Simulation summary

Task: estimate the HSE06 result for a neutral S vacancy in KBiSSe in R3m (28-atom cell).
Answer: calculated widest band gap in the vicinity of the Fermi level 1.302 eV and calculated energy separation between the highest filled and lowest empty states 1.302 eV

Task: estimate the HSE06 result for a nickel substitutional on copper in trigonal YScCu2O4 (yttrium scandium copper oxide) in P-3m1 (1 in 8) (remark: doubtful).
Answer: calculated widest band gap in the vicinity of the Fermi level 3.310 eV